Calculated properties

ordered CuAl0.5Ga0.5S2 (space group I-4, no. 82) / MACE-MPA-0 (machine-learned potential) / formation energy: -0.71 eV per atom
CuAgLi4Sb2 (space group R3m, no. 160) / DFT (PBEsol) (remark: doubtful: it includes the strain energy of another functional's geometry) / formation energy: -0.44 eV per atom
ordered Mo0.5W0.5Si2 (space group Cmmm, no. 65) / PET-OMat-S (machine-learned potential) / formation energy: -0.41 eV per atom
SnZrSe4 (space group P2/m, no. 10), atomically thin sheet, 1 layer / PET-OMAD-S (machine-learned potential) (remark: doubtful: it includes the strain energy of another functional's geometry) / formation energy: -0.78 eV per atom